{"compound": "water-solvated [Zr(C7H3NO4)(OH)2(H2O)2] complex", "system": "pentagonal bipyramidal, singlet, ligand bound by 2 carboxyl O and 1 ring N; ligand, in any protonation state: dipicolinate", "method": "ωB97M-V/SMD//B3LYP-D4 with no outer waters", "highest Wiberg bond index (WBI) between Zr and a coordinated water molecule": 0.33}